DFT results

L12 Pd₃Fe (space group Pm-3m, cubic), at p = 10 GPa by MACE-MPA-0 (machine-learned potential) (remark: without LO-TO splitting) => top zone-centre optical mode 233 cm-1
4H-SiC (space group P6₃mc, hexagonal) by mBJ => calculated VBM–CBM gap 3.18 eV; vs experiment: band gap = 3.23 eV (4H, 300 K)